Simulation summary

compound  symmetry  functional  elastic constant C44 [GPa]  Poisson's ratio (Hill average)  longitudinal speed of sound in a polycrystal [km/s]  transverse speed of sound in a polycrystal [km/s]  elastic Debye temperature [K]
Co4FeGa3  P4/mmm  MACE-MPA-0 (machine-learned potential)  118.0  0.290  5.857  3.184  463.0
Ir2MgMo  P4/mmm  PET-OMAD-S (machine-learned potential)  142.7  0.244  5.114  2.974  401.1